First-principles data

crystal	symmetry	system	observed	functional	result
MgZnO2	P-6m2	(11-20) surface, 7.0 Å film	-	PBE	average distance from each atom to its closest neighbor 1.978 Å; film thickness (nucleus to nucleus) 5.496 Å; shortest nearest-neighbor distance 1.954 Å
cobalt sulfoantimonide (CoSbS)	P2$_1$3	sulfur-site nitrogen (N$_{\mathrm{S}}$), substituted fraction x = 1/8	-	PBEsol	ΔE$_{sub}$ 3.1 eV
cubic spinel trigermanium tetranitride	-	-	Ge3N4 (phase not stated): formation enthalpy = -0.101 eV/atom (298 K)	SevenNet-0 (machine-learned potential)	E$_{form}$ 0.0 eV/atom
AuAg	P$\bar{6}$m2	(11$\bar{2}$0) surface plane, thickness t = 5.9 Å	-	PBE	γ$_{surf}$ 0.9 J m⁻²